First-principles data

When MnVS4 (P2/m, monoclinic) is calculated with r2SCAN+rVV10, the states at the Fermi level per eV per atom of its element (Mn 3d) is 0.065, the states at the Fermi level per eV per atom of its element (V 3d) is 0.77 and the states at the Fermi level per eV per atom of its element (S 3p) is 0.15.
When K4TlI5 (I4/mmm, tetragonal) is calculated with r2SCAN+rVV10, the mean Bader basin volume (K) is 22.8 Å³, the mean Bader basin volume (Tl) is 34.2 Å³ and the mean Bader basin volume (I) is 60.4 Å³.